Calculations on v$_\text{Ga}$-W$_\text{In}$ in indium gallium zinc oxide [P2/m, No. 10] (with its cations ordered, in its lowest form at each charge) with HSE06 (remark: the supercell may bias an open shell's anisotropy; it may have changed its form; not checked against measurements) yield a formation enthalpy change of the defect in charge state +1 with -2% equibiaxial strain in the (001) plane, Fermi energy at the valence-band edge of -226 meV.